Simulation summary

Q: What does PBEsol+D3(BJ) give for the (010) surface of Cu2CdGeSSe3 [Cm] (16.0 Å film)?
A: The electron affinity χ is 4.8 eV.